Q: What does HSE06 ΔSCF on r2SCAN geometries give for a complex of a substitutional Li impurity at the Ga site and a substitutional Si impurity at the Ga site in beta-Ga2O3 (C2/m, #12) (charge -1, on the Ga site with 4 O at 1.84 to 1.87 Å and the Ga site with 6 O at 1.94 to 2.07 Å, atom: Li with 6 O at 2.00 to 2.25 Å, part of the defect) (remark: such values missed their lab check, which had only other elements)?
A: The Li 1s XPS chemical shift vs. Li on the Ga site (q = -2) is 0.55 eV.

Q: What does HSE06 ΔSCF on r2SCAN geometries give for a complex of a substitutional C impurity at the O site and an interstitial Li atom in alpha-quartz SiO2 (P3221, #154) (charge -1, atom: Li with 4 O at 1.76 to 2.19 Å, part of the defect) (remark: such values missed their lab check, which had only other elements)?
A: The Li 1s core-level binding energy shift relative to interstitial Li in charge state +1 is -2.96 eV.